* Zn₂SnO₄ (P₄₁₂₂):F_O 3.12%, 1.5×10²¹ cm⁻³, periodic array of neutral dopants, site beside 3 Zn and 1 Sn, at the undoped r2SCAN lattice, a competing form, moved to the site beside 2 Zn and 2 Sn, site symmetry 1: DFT (r2SCAN) (remark: not checked against measurements) ΔE relative to the preferred form with site symmetry 1 0.25 eV, average distance from F to its nearest neighbors 2.282 Å, smallest interatomic separation between F and its nearest neighbors (NN) 2.166 Å, d_max(F–NN) 2.444 Å, F displacement from the substitutional site 0.13 Å